Relaxed structures from a DFT study of Pb on Se's site in free-standing monolayer 2H-MoSe2

They can include metastable forms and reference structures, such as a clean host or a free molecule. Learned potentials proposed many of the starting structures, and made any amorphous part.

A slab (Mo36PbSe71, charge +2), relaxed in r2SCAN+rVV10:
108
Lattice="19.822 0 0 -9.911 17.1663 0 0 0 19" pbc="T T F"
Se 0.001 1.907 7.316
Se 3.305 1.931 7.434
Se 16.519 1.932 7.43
Se -1.673 4.756 7.431
Se 1.674 4.756 7.433
Se -8.279 16.2 7.433
Se 8.281 16.2 7.431
Se 6.606 1.921 7.502
Se 9.911 1.916 7.511
Se 13.216 1.921 7.499
Se 4.965 4.773 7.502
Se 8.262 4.773 7.514
Se 11.56 4.773 7.513
Se 14.858 4.774 7.499
Se -3.315 7.622 7.5
Se 0 7.627 7.487
Se 3.315 7.621 7.501
Se 6.613 7.629 7.514
Se 9.911 7.629 7.519
Se 13.209 7.63 7.514
Se -4.963 10.486 7.512
Se -1.657 10.487 7.5
Se 1.657 10.486 7.5
Se 4.963 10.486 7.511
Se 8.262 10.485 7.514
Se 11.561 10.485 7.514
Se -6.619 13.345 7.502
Se -3.309 13.349 7.501
Se 3.309 13.349 7.5
Se 6.62 13.345 7.5
Se 9.912 13.341 7.501
Se 0 13.351 7.502
Se -4.957 16.213 7.488
Se -1.653 16.218 7.501
Se 1.652 16.218 7.499
Se 4.958 16.214 7.485
Mo 0 0.088 9.029
Mo -1.576 2.818 9.028
Mo 1.576 2.817 9.03
Mo 3.256 0.027 9.101
Mo 16.568 0.029 9.099
Mo 4.929 2.864 9.15
Mo 14.894 2.863 9.147
Mo 0 5.665 9.1
Mo 3.292 5.697 9.149
Mo 16.53 5.697 9.148
Mo 8.275 14.328 9.148
Mo 11.547 14.327 9.149
Mo 6.596 0.01 9.153
Mo 9.911 0.004 9.162
Mo 13.227 0.01 9.151
Mo 8.253 2.866 9.171
Mo 11.57 2.866 9.17
Mo 6.608 5.722 9.173
Mo 9.911 5.723 9.178
Mo 13.214 5.722 9.171
Mo -1.655 8.568 9.152
Mo 1.655 8.567 9.152
Mo 4.957 8.575 9.171
Mo 8.26 8.583 9.178
Mo 11.563 8.583 9.178
Mo 14.866 8.575 9.17
Mo -3.307 11.442 9.163
Mo 0 11.437 9.157
Mo 3.308 11.442 9.162
Mo 6.615 11.447 9.17
Mo 9.911 11.443 9.172
Mo 13.208 11.447 9.171
Mo -4.97 14.31 9.153
Mo -1.658 14.309 9.158
Mo 1.658 14.309 9.157
Mo 4.971 14.311 9.151
Se 3.204 1.901 10.761
Se 6.584 1.909 10.816
Se 9.912 1.907 10.825
Se 13.24 1.909 10.813
Se 16.619 1.903 10.759
Se -1.597 4.683 10.76
Se 1.597 4.684 10.761
Se 4.945 4.763 10.815
Se 8.257 4.767 10.835
Se 11.566 4.766 10.834
Se 14.877 4.762 10.813
Se -3.293 7.607 10.814
Se 0 7.582 10.784
Se 3.293 7.607 10.815
Se 6.605 7.628 10.835
Se 9.911 7.629 10.838
Se 13.218 7.627 10.835
Se -4.955 10.49 10.826
Se -1.65 10.478 10.814
Se 1.651 10.479 10.814
Se 4.956 10.491 10.825
Se 8.259 10.494 10.835
Se 11.563 10.493 10.835
Se -6.621 13.371 10.816
Se -3.313 13.358 10.815
Se 0.001 13.351 10.812
Se 3.314 13.359 10.813
Se 6.621 13.372 10.814
Se 9.91 13.363 10.815
Se -4.995 16.236 10.786
Se -1.662 16.217 10.815
Se 1.664 16.217 10.813
Se 4.997 16.237 10.783
Se -8.304 16.302 10.761
Se 8.305 16.302 10.76
Pb 0.011 1.902 11.684

A slab (Mo36PbSe71, charge +2, net moment 2 μB), relaxed in r2SCAN+rVV10:
108
Lattice="19.822 0 0 -9.911 17.1663 0 0 0 19" pbc="T T F"
Se -0.018 1.902 7.379
Se -1.67 4.79 7.435
Se -8.254 16.188 7.437
Se 3.293 1.926 7.467
Se 6.601 1.917 7.517
Se 9.906 1.914 7.523
Se 13.216 1.92 7.511
Se 16.515 1.917 7.455
Se 1.659 4.744 7.474
Se 4.948 4.766 7.521
Se 8.252 4.773 7.529
Se 11.556 4.769 7.522
Se 14.854 4.773 7.502
Se -3.311 7.635 7.498
Se 0.001 7.633 7.495
Se 3.309 7.616 7.522
Se 6.606 7.623 7.531
Se 9.901 7.627 7.527
Se 13.207 7.633 7.516
Se -4.961 10.489 7.509
Se -1.649 10.495 7.507
Se 1.663 10.488 7.514
Se 4.959 10.484 7.528
Se 8.257 10.487 7.526
Se 11.56 10.485 7.517
Se -6.607 13.344 7.499
Se -3.297 13.349 7.505
Se 6.622 13.348 7.517
Se 9.908 13.343 7.507
Se 0.005 13.353 7.512
Se 3.314 13.354 7.517
Se -4.949 16.21 7.49
Se -1.646 16.221 7.511
Se 1.659 16.217 7.516
Se 4.962 16.216 7.508
Se 8.274 16.212 7.463
Mo 0.06 0.044 9.059
Mo 3.276 0.007 9.121
Mo 16.553 0.023 9.134
Mo 1.564 2.793 9.078
Mo -1.608 2.888 9.055
Mo -3.301 5.718 9.147
Mo -0.01 5.691 9.125
Mo -8.26 14.313 9.15
Mo 6.598 0 9.164
Mo 9.916 0.003 9.176
Mo 13.227 0.014 9.169
Mo 4.928 2.858 9.17
Mo 8.251 2.865 9.184
Mo 11.564 2.862 9.181
Mo 14.89 2.867 9.154
Mo 3.286 5.695 9.173
Mo 6.594 5.714 9.191
Mo 9.909 5.721 9.188
Mo 13.211 5.727 9.175
Mo -4.953 8.582 9.17
Mo -1.655 8.579 9.158
Mo 1.648 8.572 9.169
Mo 4.955 8.574 9.188
Mo 8.255 8.584 9.19
Mo 11.558 8.581 9.181
Mo -6.609 11.449 9.171
Mo -3.307 11.441 9.166
Mo 0.008 11.441 9.169
Mo 3.307 11.447 9.18
Mo 6.611 11.446 9.185
Mo 9.914 11.444 9.178
Mo -4.959 14.306 9.156
Mo -1.65 14.312 9.167
Mo 1.658 14.307 9.174
Mo 4.974 14.311 9.172
Mo 8.278 14.328 9.161
Se 3.213 1.883 10.789
Se 6.584 1.901 10.83
Se 9.909 1.906 10.84
Se 13.24 1.917 10.828
Se 16.61 1.921 10.781
Se -1.626 4.737 10.79
Se 1.583 4.684 10.786
Se 4.934 4.754 10.84
Se 8.254 4.766 10.848
Se 11.568 4.767 10.842
Se 14.876 4.77 10.817
Se -3.297 7.618 10.819
Se -0.007 7.6 10.804
Se 3.287 7.609 10.834
Se 9.909 7.629 10.847
Se 13.219 7.633 10.836
Se -4.956 10.491 10.829
Se -1.651 10.485 10.822
Se 1.653 10.482 10.832
Se 4.953 10.49 10.843
Se 8.262 10.497 10.846
Se 11.568 10.493 10.837
Se -6.611 13.366 10.819
Se -3.307 13.354 10.82
Se 0 13.352 10.828
Se 3.316 13.362 10.834
Se 6.629 13.372 10.832
Se 9.918 13.364 10.822
Se -4.981 16.221 10.801
Se -1.657 16.217 10.828
Se 1.666 16.217 10.831
Se 4.988 16.233 10.81
Se -8.266 16.257 10.792
Se 8.324 16.3 10.78
Se 6.603 7.624 10.851
Pb -0.053 1.891 11.621

A slab (Mo36PbSe71, net moment 2 μB), relaxed in r2SCAN+rVV10:
108
Lattice="19.822 0 0 -9.911 17.1663 0 0 0 19" pbc="T T F"
Se 0.002 1.907 7.468
Se 3.314 1.907 7.5
Se 6.607 1.91 7.537
Se 9.91 1.909 7.54
Se 13.215 1.91 7.532
Se 16.511 1.908 7.495
Se -1.655 4.776 7.494
Se 1.657 4.774 7.499
Se 4.956 4.768 7.538
Se 8.258 4.768 7.541
Se 11.562 4.768 7.539
Se 14.866 4.769 7.532
Se -3.306 7.629 7.532
Se 0.001 7.632 7.528
Se 3.307 7.627 7.535
Se 6.607 7.628 7.541
Se 9.91 7.629 7.541
Se 13.214 7.63 7.538
Se -4.957 10.49 7.539
Se -1.653 10.491 7.533
Se 1.654 10.491 7.534
Se 4.958 10.489 7.54
Se 8.26 10.49 7.541
Se 11.563 10.491 7.541
Se 3.305 13.35 7.534
Se 6.611 13.35 7.535
Se -6.609 13.35 7.537
Se -3.304 13.35 7.536
Se 0 13.352 7.535
Se 9.912 13.351 7.537
Se -8.253 16.205 7.501
Se -4.952 16.211 7.533
Se -1.651 16.213 7.536
Se 1.651 16.213 7.534
Se 4.955 16.21 7.528
Se 8.259 16.206 7.498
Mo 0.002 0.026 9.118
Mo -1.629 2.849 9.115
Mo 1.631 2.848 9.119
Mo 3.293 0.008 9.173
Mo 6.606 0.001 9.192
Mo 9.912 -0.001 9.194
Mo 13.218 0.001 9.188
Mo 16.533 0.008 9.168
Mo 4.945 2.859 9.187
Mo 8.257 2.86 9.198
Mo 11.566 2.86 9.195
Mo 14.878 2.859 9.18
Mo -3.296 5.714 9.18
Mo 0 5.707 9.169
Mo 3.296 5.713 9.185
Mo 6.606 5.721 9.198
Mo 9.911 5.721 9.198
Mo 13.217 5.721 9.194
Mo -4.954 8.58 9.195
Mo -1.652 8.581 9.187
Mo 1.653 8.581 9.189
Mo 4.954 8.581 9.197
Mo 8.259 8.583 9.198
Mo 11.564 8.583 9.197
Mo -6.608 11.446 9.198
Mo -3.303 11.444 9.194
Mo 0.001 11.443 9.191
Mo 3.304 11.444 9.193
Mo 6.609 11.447 9.197
Mo 9.911 11.446 9.197
Mo -8.262 14.315 9.186
Mo -4.957 14.306 9.192
Mo -1.652 14.305 9.193
Mo 1.654 14.306 9.191
Mo 4.959 14.306 9.188
Mo 8.264 14.316 9.185
Se 3.252 1.904 10.829
Se 13.229 1.907 10.845
Se 16.571 1.904 10.824
Se -1.623 4.726 10.824
Se 1.621 4.725 10.827
Se 4.947 4.764 10.846
Se 14.876 4.763 10.841
Se -3.296 7.618 10.845
Se 0 7.615 10.835
Se 3.296 7.619 10.848
Se -1.65 10.486 10.848
Se 1.652 10.487 10.848
Se -6.613 13.362 10.849
Se 0.001 13.351 10.848
Se 3.307 13.354 10.848
Se 6.614 13.363 10.847
Se 9.911 13.361 10.846
Se -4.966 16.219 10.839
Se 1.657 16.213 10.848
Se 4.97 16.22 10.834
Se -8.281 16.26 10.828
Se 8.283 16.261 10.826
Se 6.595 1.907 10.85
Se 9.913 1.906 10.852
Se 8.258 4.767 10.855
Se 11.566 4.766 10.853
Se 6.605 7.628 10.855
Se 9.912 7.629 10.855
Se 13.218 7.627 10.853
Se -4.953 10.49 10.852
Se 4.955 10.491 10.852
Se 8.259 10.493 10.855
Se 11.564 10.492 10.855
Se -3.305 13.352 10.85
Se -1.653 16.213 10.85
Pb 0 1.908 11.532

A slab (Mo36PbSe71), relaxed in r2SCAN+rVV10:
108
Lattice="19.822 0 0 -9.911 17.1663 0 0 0 19" pbc="T T F"
Se -0.023 1.921 7.454
Se 3.328 1.909 7.482
Se 6.617 1.91 7.537
Se 9.908 1.909 7.546
Se 13.201 1.911 7.537
Se 16.487 1.913 7.502
Se 1.64 4.726 7.54
Se -1.672 4.791 7.503
Se 11.546 4.776 7.55
Se 14.844 4.782 7.528
Se -3.313 7.64 7.538
Se 0.003 7.623 7.546
Se -4.959 10.492 7.547
Se -1.644 10.486 7.547
Se -6.606 13.343 7.538
Se -3.29 13.341 7.535
Se 0.015 13.342 7.549
Se -8.249 16.194 7.484
Se -4.929 16.197 7.514
Se -1.636 16.206 7.535
Se 1.659 16.207 7.546
Se 4.962 16.212 7.544
Se 8.29 16.245 7.541
Se 4.946 4.769 7.558
Se 8.248 4.775 7.559
Se 3.303 7.607 7.572
Se 6.599 7.631 7.577
Se 9.897 7.638 7.567
Se 13.2 7.641 7.55
Se 1.664 10.48 7.564
Se 4.963 10.487 7.58
Se 8.254 10.498 7.577
Se 11.552 10.498 7.56
Se 3.319 13.346 7.564
Se 6.627 13.364 7.572
Se 9.906 13.361 7.559
Mo 0.122 0.085 9.123
Mo 1.644 2.713 9.122
Mo 18.153 2.869 9.126
Mo 13.219 0.004 9.199
Mo 16.517 0.042 9.183
Mo 4.946 2.843 9.191
Mo 8.256 2.859 9.206
Mo 11.557 2.864 9.203
Mo 14.857 2.874 9.179
Mo -0.035 5.701 9.184
Mo 3.285 5.684 9.213
Mo 6.597 5.715 9.224
Mo 9.901 5.725 9.217
Mo 13.202 5.73 9.2
Mo 16.503 5.724 9.18
Mo -1.653 8.577 9.199
Mo 1.647 8.567 9.218
Mo 4.947 8.573 9.235
Mo 8.252 8.588 9.233
Mo 11.555 8.591 9.217
Mo 14.861 8.587 9.203
Mo -6.607 11.449 9.207
Mo -3.3 11.441 9.2
Mo 0.005 11.437 9.21
Mo 3.308 11.442 9.227
Mo 6.612 11.457 9.236
Mo 9.913 11.458 9.225
Mo -8.249 14.324 9.192
Mo -4.946 14.299 9.185
Mo -1.644 14.3 9.196
Mo 1.66 14.304 9.21
Mo 4.967 14.317 9.218
Mo 8.283 14.341 9.214
Mo -6.601 17.164 9.151
Mo -3.294 17.162 9.184
Mo 0.005 17.165 9.199
Se 3.278 1.854 10.842
Se 16.536 1.932 10.836
Se 1.585 4.642 10.808
Se -1.664 4.739 10.835
Se 14.859 4.773 10.844
Se -4.953 16.212 10.826
Se -8.226 16.265 10.842
Se 8.333 16.335 10.809
Se 6.6 1.894 10.851
Se 9.91 1.903 10.86
Se 13.22 1.914 10.851
Se 4.938 4.74 10.867
Se 8.254 4.759 10.873
Se 11.56 4.768 10.864
Se -3.307 7.621 10.852
Se -0.011 7.602 10.855
Se 3.283 7.594 10.878
Se 6.6 7.621 10.888
Se 9.91 7.63 10.88
Se 13.213 7.633 10.865
Se -4.952 10.493 10.861
Se -1.652 10.482 10.86
Se 1.649 10.48 10.874
Se 4.955 10.491 10.889
Se 8.263 10.502 10.888
Se 11.568 10.501 10.874
Se -6.6 13.367 10.851
Se -3.299 13.352 10.85
Se 0.002 13.35 10.861
Se 3.311 13.359 10.874
Se 6.628 13.388 10.878
Se 9.927 13.382 10.868
Se -1.649 16.209 10.85
Se 1.659 16.218 10.86
Se 4.973 16.236 10.855
Pb -0.085 1.956 11.546

A slab (Mo36PbSe71, charge +1, net moment 1 μB), relaxed in r2SCAN+rVV10:
108
Lattice="19.822 0 0 -9.911 17.1663 0 0 0 19" pbc="T T F"
Se -0.017 1.902 7.394
Se 3.296 1.924 7.479
Se 6.602 1.918 7.532
Se 9.909 1.914 7.541
Se 13.214 1.917 7.53
Se 16.512 1.918 7.475
Se 1.659 4.747 7.487
Se -1.672 4.787 7.454
Se 4.953 4.767 7.538
Se 8.254 4.77 7.545
Se 11.555 4.771 7.539
Se 14.854 4.774 7.519
Se -3.313 7.637 7.516
Se 0.003 7.634 7.514
Se 3.31 7.616 7.538
Se 6.606 7.625 7.548
Se 9.904 7.627 7.545
Se 13.206 7.631 7.532
Se -4.958 10.489 7.527
Se -1.649 10.493 7.522
Se 1.661 10.49 7.532
Se 4.962 10.485 7.546
Se 8.257 10.485 7.543
Se 11.559 10.485 7.534
Se -6.607 13.34 7.517
Se -3.298 13.35 7.521
Se 6.62 13.35 7.536
Se 9.909 13.342 7.524
Se 0.008 13.354 7.531
Se 3.314 13.351 7.536
Se -8.257 16.187 7.455
Se -4.947 16.21 7.509
Se -1.646 16.218 7.528
Se 1.657 16.218 7.533
Se 4.963 16.216 7.526
Se 8.273 16.209 7.483
Mo 0.059 0.047 9.076
Mo 3.274 0.005 9.135
Mo 1.57 2.796 9.087
Mo -1.605 2.883 9.073
Mo -0.013 5.69 9.139
Mo 6.602 0.004 9.179
Mo 9.914 0.003 9.192
Mo 13.227 0.009 9.186
Mo 16.553 0.023 9.151
Mo 4.927 2.856 9.184
Mo 8.251 2.862 9.199
Mo 11.567 2.865 9.196
Mo 14.885 2.869 9.171
Mo -3.299 5.718 9.162
Mo 3.286 5.695 9.187
Mo 6.6 5.717 9.205
Mo 9.907 5.721 9.203
Mo 13.212 5.725 9.19
Mo -1.655 8.577 9.173
Mo 1.652 8.573 9.184
Mo 4.953 8.574 9.204
Mo 8.257 8.581 9.206
Mo 11.561 8.583 9.197
Mo 14.865 8.582 9.185
Mo -6.609 11.444 9.186
Mo -3.303 11.443 9.181
Mo 0.003 11.441 9.185
Mo 3.309 11.444 9.196
Mo 6.614 11.447 9.202
Mo 9.913 11.443 9.194
Mo -8.259 14.314 9.165
Mo -4.96 14.304 9.171
Mo -1.651 14.308 9.183
Mo 1.66 14.309 9.19
Mo 4.971 14.312 9.189
Mo 8.279 14.323 9.178
Se 3.214 1.882 10.8
Se 6.584 1.902 10.844
Se 13.239 1.914 10.842
Se 16.604 1.923 10.796
Se -1.627 4.735 10.805
Se 1.584 4.686 10.797
Se 14.877 4.771 10.832
Se -3.299 7.619 10.832
Se -0.005 7.6 10.817
Se 3.288 7.607 10.848
Se -4.953 10.491 10.842
Se -1.651 10.483 10.837
Se 1.65 10.483 10.845
Se -6.611 13.362 10.832
Se -3.308 13.355 10.835
Se 0.002 13.352 10.841
Se 3.315 13.359 10.848
Se 6.627 13.373 10.847
Se 9.921 13.362 10.837
Se -4.98 16.222 10.813
Se -1.658 16.214 10.841
Se 1.663 16.219 10.846
Se 4.989 16.233 10.827
Se -8.267 16.256 10.806
Se 8.322 16.295 10.794
Se 9.911 1.907 10.853
Se 4.938 4.755 10.85
Se 8.254 4.764 10.862
Se 11.567 4.769 10.856
Se 6.602 7.625 10.864
Se 9.912 7.629 10.861
Se 13.218 7.631 10.85
Se 4.956 10.49 10.857
Se 8.263 10.494 10.86
Se 11.567 10.493 10.852
Pb -0.048 1.889 11.606

A slab (Mo36PbSe71, charge +1, net moment 3 μB), relaxed in r2SCAN+rVV10:
108
Lattice="19.822 0 0 -9.911 17.1663 0 0 0 19" pbc="T T F"
Se -0.001 1.907 7.46
Se 3.315 1.909 7.493
Se 6.61 1.909 7.534
Se 9.909 1.91 7.54
Se 13.214 1.913 7.532
Se 16.507 1.904 7.485
Se -1.654 4.782 7.486
Se 1.66 4.775 7.492
Se 4.956 4.77 7.533
Se 8.261 4.771 7.543
Se 11.563 4.768 7.543
Se 14.863 4.77 7.531
Se -3.307 7.627 7.533
Se -0.001 7.635 7.525
Se 3.31 7.631 7.533
Se 6.61 7.627 7.543
Se 9.909 7.63 7.546
Se 13.215 7.632 7.543
Se -4.96 10.49 7.54
Se -1.652 10.494 7.535
Se 1.655 10.49 7.535
Se 4.956 10.489 7.541
Se 8.262 10.491 7.543
Se 11.564 10.487 7.543
Se -3.302 13.348 7.535
Se 6.611 13.345 7.532
Se 9.909 13.349 7.532
Se -6.608 13.35 7.534
Se -0.002 13.352 7.535
Se 3.305 13.351 7.534
Se -8.251 16.202 7.491
Se -4.952 16.21 7.525
Se -1.648 16.215 7.535
Se 1.651 16.211 7.534
Se 4.949 16.209 7.524
Se 8.255 16.204 7.489
Mo 0.002 0.021 9.108
Mo 1.63 2.847 9.113
Mo -1.637 2.854 9.102
Mo 3.293 0.008 9.165
Mo 6.604 -0.001 9.189
Mo 9.915 0.001 9.196
Mo 13.216 0.004 9.188
Mo 16.53 0.004 9.163
Mo 4.948 2.86 9.183
Mo 8.255 2.863 9.199
Mo 11.564 2.858 9.199
Mo 14.883 2.858 9.179
Mo -3.296 5.709 9.18
Mo 0.004 5.709 9.164
Mo 3.296 5.716 9.182
Mo 6.604 5.718 9.2
Mo 9.914 5.722 9.204
Mo 13.216 5.723 9.199
Mo -4.951 8.582 9.199
Mo -1.653 8.582 9.188
Mo 1.652 8.578 9.189
Mo 4.957 8.58 9.199
Mo 8.258 8.585 9.204
Mo 11.562 8.581 9.204
Mo -6.609 11.449 9.199
Mo -3.305 11.441 9.196
Mo 0.003 11.443 9.194
Mo 3.303 11.446 9.196
Mo 6.608 11.444 9.199
Mo 9.914 11.447 9.199
Mo -8.264 14.314 9.182
Mo -4.955 14.307 9.189
Mo -1.653 14.308 9.194
Mo 1.652 14.303 9.193
Mo 4.962 14.306 9.188
Mo 8.262 14.319 9.18
Se 3.252 1.904 10.823
Se 6.593 1.905 10.849
Se 13.233 1.909 10.847
Se 16.577 1.9 10.82
Se -1.617 4.724 10.819
Se 1.621 4.722 10.823
Se 4.942 4.762 10.846
Se 14.878 4.761 10.843
Se -3.294 7.613 10.847
Se -0.002 7.614 10.835
Se 3.297 7.618 10.849
Se -6.613 13.367 10.849
Se 6.616 13.364 10.848
Se 9.908 13.366 10.845
Se -4.97 16.22 10.836
Se 4.968 16.22 10.834
Se -8.281 16.26 10.821
Se 8.284 16.265 10.822
Se 9.909 1.906 10.857
Se 8.257 4.768 10.86
Se 11.568 4.764 10.859
Se 6.605 7.626 10.86
Se 9.91 7.629 10.863
Se 13.22 7.629 10.86
Se -4.956 10.491 10.857
Se -1.649 10.487 10.851
Se 1.653 10.484 10.851
Se 4.953 10.491 10.857
Se 8.261 10.496 10.86
Se 11.565 10.493 10.86
Se -3.306 13.352 10.851
Se -0.001 13.352 10.852
Se 3.309 13.356 10.851
Se -1.654 16.216 10.851
Se 1.658 16.212 10.851
Pb -0.002 1.907 11.54

A slab (Mo36PbSe71, charge +2), relaxed in HSE06:
108
Lattice="19.6876 0 0 -9.8438 17.05 0 0 0 19" pbc="T T F"
Se 0 1.894 7.313
Se 3.28 1.92 7.421
Se 16.409 1.922 7.421
Se -1.663 4.721 7.421
Se 1.662 4.721 7.421
Se -8.227 16.091 7.421
Se 8.227 16.091 7.421
Se 6.561 1.909 7.485
Se 9.844 1.903 7.495
Se 13.127 1.908 7.486
Se 4.931 4.741 7.486
Se 8.206 4.741 7.498
Se 11.482 4.741 7.498
Se 14.757 4.741 7.486
Se -3.293 7.57 7.485
Se 0 7.575 7.47
Se 3.292 7.569 7.485
Se 6.568 7.578 7.498
Se 9.844 7.578 7.503
Se 13.119 7.578 7.498
Se -4.93 10.415 7.495
Se -1.646 10.416 7.483
Se 1.645 10.416 7.483
Se 4.929 10.415 7.495
Se 8.206 10.415 7.498
Se 11.481 10.415 7.498
Se -6.576 13.255 7.486
Se -3.287 13.258 7.483
Se 0 13.261 7.485
Se 3.287 13.259 7.483
Se 6.575 13.255 7.485
Se 9.844 13.251 7.486
Se -4.924 16.104 7.471
Se -1.641 16.109 7.483
Se 1.641 16.109 7.483
Se 4.924 16.104 7.47
Mo 0 0.085 9.015
Mo -1.567 2.8 9.015
Mo 1.567 2.798 9.014
Mo 3.234 0.027 9.08
Mo 6.551 0.01 9.128
Mo 9.844 0.004 9.138
Mo 13.137 0.01 9.128
Mo 16.454 0.028 9.08
Mo 4.896 2.845 9.127
Mo 8.197 2.846 9.147
Mo 11.491 2.846 9.147
Mo 14.792 2.845 9.127
Mo -0.001 5.628 9.08
Mo 3.271 5.658 9.127
Mo 6.562 5.683 9.149
Mo 13.125 5.683 9.149
Mo 16.416 5.659 9.127
Mo -1.644 8.51 9.128
Mo 1.643 8.51 9.128
Mo 4.922 8.517 9.147
Mo 14.765 8.517 9.147
Mo -3.285 11.364 9.138
Mo 0 11.359 9.133
Mo 3.285 11.365 9.138
Mo 6.57 11.37 9.147
Mo 9.843 11.367 9.149
Mo 13.118 11.37 9.147
Mo -4.937 14.213 9.128
Mo -1.647 14.212 9.133
Mo 1.647 14.212 9.133
Mo 4.936 14.213 9.128
Mo 8.219 14.23 9.127
Mo 11.468 14.229 9.128
Mo 9.844 5.684 9.155
Mo 8.203 8.525 9.155
Mo 11.484 8.525 9.155
Se 3.188 1.887 10.734
Se 16.501 1.887 10.734
Se -1.587 4.658 10.734
Se 1.586 4.658 10.734
Se -8.244 16.188 10.735
Se 8.244 16.189 10.734
Se 6.54 1.896 10.785
Se 9.844 1.894 10.794
Se 13.148 1.896 10.785
Se 4.914 4.732 10.787
Se 8.201 4.734 10.804
Se 11.487 4.734 10.804
Se 14.774 4.731 10.787
Se 0 7.534 10.753
Se -3.271 7.558 10.785
Se 3.271 7.557 10.784
Se 6.559 7.577 10.804
Se 9.844 7.578 10.808
Se 13.128 7.577 10.804
Se -4.922 10.419 10.794
Se -1.64 10.408 10.782
Se 1.639 10.408 10.782
Se 4.921 10.42 10.794
Se 8.202 10.423 10.804
Se 11.484 10.423 10.804
Se -6.575 13.28 10.785
Se -3.29 13.267 10.782
Se 0 13.261 10.78
Se 3.29 13.268 10.782
Se 6.575 13.28 10.784
Se 9.843 13.271 10.787
Se -4.959 16.124 10.754
Se -1.651 16.107 10.782
Se 1.651 16.107 10.782
Se 4.96 16.125 10.753
Pb 0.02 1.889 11.687

A slab (Mo36PbSe71, charge +1, net moment 1 μB), relaxed in HSE06:
108
Lattice="19.6876 0 0 -9.8438 17.05 0 0 0 19" pbc="T T F"
Se -0.017 1.889 7.392
Se -1.661 4.753 7.446
Se -8.203 16.078 7.448
Se 3.27 1.913 7.474
Se 6.556 1.906 7.522
Se 9.841 1.901 7.529
Se 13.125 1.904 7.519
Se 16.401 1.905 7.468
Se 1.649 4.712 7.48
Se 4.919 4.735 7.528
Se 8.198 4.738 7.533
Se 11.476 4.738 7.527
Se 14.754 4.741 7.51
Se -3.291 7.584 7.505
Se 0.004 7.581 7.503
Se 3.288 7.564 7.526
Se 6.561 7.573 7.536
Se 9.837 7.576 7.532
Se 13.117 7.579 7.52
Se -4.925 10.418 7.514
Se -1.638 10.422 7.509
Se 1.65 10.418 7.519
Se 4.928 10.414 7.533
Se 8.201 10.414 7.531
Se 11.48 10.414 7.522
Se -6.563 13.251 7.506
Se -3.276 13.26 7.508
Se 0.008 13.264 7.517
Se 3.291 13.261 7.523
Se 6.575 13.26 7.525
Se 9.842 13.252 7.515
Se -4.914 16.101 7.499
Se -1.635 16.108 7.515
Se 1.646 16.108 7.521
Se 4.93 16.106 7.515
Se 8.218 16.099 7.477
Mo 0.058 0.045 9.066
Mo 3.252 0.006 9.12
Mo 16.439 0.022 9.136
Mo 1.559 2.779 9.078
Mo -1.595 2.865 9.061
Mo -3.277 5.679 9.146
Mo -0.011 5.652 9.124
Mo -8.203 14.217 9.149
Mo 6.557 0.004 9.161
Mo 9.846 0.003 9.172
Mo 13.137 0.009 9.167
Mo 4.893 2.838 9.168
Mo 8.194 2.843 9.181
Mo 11.488 2.845 9.178
Mo 14.783 2.85 9.155
Mo 3.265 5.656 9.171
Mo 6.555 5.678 9.187
Mo 9.84 5.682 9.184
Mo 13.123 5.686 9.172
Mo -1.643 8.52 9.154
Mo 1.641 8.516 9.165
Mo 4.919 8.516 9.184
Mo 8.2 8.523 9.186
Mo 11.482 8.525 9.177
Mo 14.764 8.524 9.166
Mo -6.565 11.367 9.167
Mo -3.281 11.366 9.161
Mo 0.003 11.364 9.164
Mo 3.286 11.366 9.176
Mo 6.569 11.37 9.182
Mo 9.846 11.366 9.175
Mo -4.926 14.208 9.153
Mo -1.64 14.211 9.163
Mo 1.649 14.212 9.17
Mo 4.936 14.215 9.17
Mo 8.223 14.224 9.161
Se 3.196 1.868 10.779
Se 6.541 1.889 10.819
Se 9.844 1.894 10.826
Se 13.147 1.901 10.817
Se 16.486 1.909 10.775
Se -1.616 4.709 10.784
Se 1.575 4.661 10.777
Se 4.906 4.724 10.828
Se 8.199 4.732 10.836
Se 11.488 4.737 10.83
Se 14.775 4.74 10.808
Se -3.277 7.569 10.806
Se -0.005 7.551 10.791
Se 3.266 7.558 10.823
Se 6.558 7.574 10.838
Se 9.845 7.578 10.834
Se 13.128 7.579 10.824
Se -4.919 10.421 10.815
Se -1.64 10.413 10.81
Se 1.639 10.413 10.818
Se 4.922 10.419 10.83
Se 8.206 10.422 10.833
Se 11.489 10.422 10.826
Se -6.565 13.27 10.807
Se -3.285 13.264 10.809
Se 0.001 13.261 10.814
Se 3.291 13.268 10.821
Se 6.58 13.28 10.821
Se 9.854 13.27 10.813
Se -8.206 16.143 10.786
Se -4.944 16.111 10.788
Se -1.646 16.104 10.815
Se 1.651 16.108 10.819
Se 4.952 16.122 10.802
Se 8.261 16.179 10.774
Pb -0.057 1.869 11.608
